First-principles data

GW (G₀W₀@LDA) predicts that ordered Sn0.5Si0.5O2 (Cmmm) (same cell size and shape as GeSiO4) has a calculated Eg^dir of 6.572 eV.

PW91 predicts that Cd2SeTe (P3m1) (+2.4% biaxial strain in the (0001) plane, other dimensions held) (remark: doubtful: the gap is so narrow that the bands may be crossed or inverted) has a calculated band gap of 0.1 eV.

LDA gives YPb2BiO6 (Fm-3m) a me* of 0.32 m0.

CHGNet 0.3.0 (machine-learned potential) gives CoAuIn4 (R-3m) (+2.4% (10-10) biaxial strain) (remark: doubtful: it relaxed to a cell whose proportions differ from the given one's by over 8%) a cell volume per atom of 22 Å³/atom.

r2SCAN predicts that InCu7O4 (C2/m) (remark: without LO-TO splitting) has a highest phonon wavenumber at q = 0 (without LO–TO splitting) of 657 cm-1.

PBEsol predicts that K2NiF4-type potassium tetrafluoromanganate(II) has a density ρ of 3.021 g cm⁻³, an average nearest-neighbor distance ⟨dNN⟩ of 2.227 angstrom, a length of lattice vector a of 4.189 angstrom, a c of 13.10 angstrom and a mean distance between the manganese site and the 6 closest atoms of 2.096 angstrom. When K2MnF4 (I4/mmm) is measured, the density is 3 g/cm³ (K2NiF4 type, pycnometry) and a = 4.174, c = 13.272 Å (K2NiF4 type).

PBE gives Ta4Nb4As3P5 (Pm) (ε_[100] = +1.6%, uniaxial) a length of lattice vector a of 6.895 angstrom, a b-axis lattice constant of 3.368 angstrom, a c of 11.49 angstrom, a density ρ of 9.182 g cm⁻³, an average nearest-neighbor distance ⟨dNN⟩ of 2.555 angstrom and a smallest first-neighbour distance of tantalum of 2.522 angstrom.

SCAN gives ordered Ga0.5Al0.5N (P3m1) (P3m1 site ordering, fraction of unlike pairs = 12%) (remark: doubtful: it includes the strain energy of another functional's geometry) an E − E(P3m1 order, 25% unlike pairs) of -0.058 meV/atom.

PBE predicts that ZrTaSi2 (R-3m) has a length of lattice vector a of 3.726 angstrom, a c of 18.25 angstrom, a density ρ of 7.455 g cm⁻³ and an average nearest-neighbor distance ⟨dNN⟩ of 2.611 angstrom.

PBE gives Mg2CdHgTe4 (Cm) (+2% (010) biaxial strain) a directionally averaged hole effective mass (harmonic mean) of 0.217 m0, a strain energy of 4.901 meV/atom and a mean in-plane normal stress in the tension-positive convention of 1.133 GPa.

rev-vdW-DF2 gives GeBiSbTe4 (R3m) (ε_[1-100] = +0.8%, uniaxial) (remark: doubtful) a density of states N(E) averaged over approximately EF ± 0.2 eV of 0.176 states/eV per atom.

PW91 predicts that ordered HgS0.75Se0.25 (R-3m) (at a pressure of 1.5 GPa) has a calculated band gap of 0.0 eV.

PET-OMat-S (machine-learned potential) predicts that ordered Ta0.6Nb0.4Ru (P2/m) ([001], [010] shear strain component = +6.75%) has a strain energy of 22.97 meV/atom and a τ_shear of 6.691 GPa.

PET-OMat-S (machine-learned potential) predicts that ordered Al0.4Ga0.6N (R3m) has a formation energy per atom of -0.9 eV atom⁻¹.

r2SCAN gives tetragonal SRO (I4/mcm) (ε_[100] = -2.4%, uniaxial) a magnetic moment of 0.4 μ_B/atom. Experiment gives unstrained SrRuO3 (Pnma) a saturation moment per atom of 0.32 μB.

PBE+D2 predicts that face-centered cubic tin has a density of states N(E) averaged over approximately EF ± 0.2 eV of 0.560 states/eV per atom, an average band velocity magnitude at EF of 14.03 10⁵ m/s and a total energy relative to the beta-tin structure of 33.45 meV/atom.